With DFT (PBE), we obtain for Cr3CsS5 (C2/m, monoclinic) a volume of 20.4 Å³/atom. Calculations on RhSbTe3 (Pnma, orthorhombic) with DFT (PBE) yield a volume of 28.5 Å³/atom.